Computed values

DFT-PBEsol predicts that the (100) surface of Fe2Pd6Cu (Fmmm) (7.8 Å film) has a mean distance to the nearest neighbour of 2.533 Å, a distance between the film's outermost nuclei of 5.820 Å and a shortest distance between two atoms of 2.502 Å. DFT-r2SCAN predicts that the (001) facet of V2WSi6 (C222) (d_slab = 6.4 Å) has a mean distance to the nearest neighbour of 2.501 Å, a distance between the film's outermost nuclei of 4.458 Å and a shortest distance between two atoms of 2.421 Å.